{"formula": "stepped 4H-SiC(0001) surface with bilayer steps, H-terminated except at the reaction site", "case": "reaction NH3(g) → NH2* + H* (dissociative adsorption) at two neighbouring atoms of a step's edge (bare C and bare C), 2.62 nm² surface cell", "xc": "transition-state theory on RPBE//r²SCAN+rVV10", "remark": "r2SCAN+rVV10 missed its lab check on barriers; a spin crossing wasn't calculated", "base-10 logarithm of the per-site rate (s⁻¹, per free site) of barrier crossing from the gas at 1 Torr and 1100 °C": 2.9, "base-10 logarithm of the per-site rate (s⁻¹, per free site) of barrier crossing from the gas at 1 Torr and 1350 °C": 2.7, "base-10 logarithm of the per-site rate (s⁻¹, per free site) of barrier crossing from the gas at 1 Torr and 1600 °C": 2.6}
{"formula": "wurtzite GaN with La on 33.3% of the cation sites", "case": "(0001) film at -2% biaxial strain, one quasi-random Ga32La16N48 cell, single domain", "xc": "LDA", "remark": "not checked against measurements", "31 component of the piezoelectric stress tensor e [C/m²]": -1.03, "15 component of the piezoelectric stress tensor e [C/m²]": -0.75, "e31,eff of a substrate-clamped thin film [C/m²]": -1.18}